DFT results

When the (10-10) surface of TaMo7 in R-3m (3.9 Å film) is calculated with DFT-HSE06, the density of states within about 0.2 eV of the Fermi energy is 0.611 states/eV per atom.
We ran DFT-HSE06 on rhombohedral Hf₂InN(112̄0) surface in R3m (6.4 Å film) (remark: doubtful: it includes the strain energy of another functional's geometry) and found that its surface formation energy is 1.78 J/m².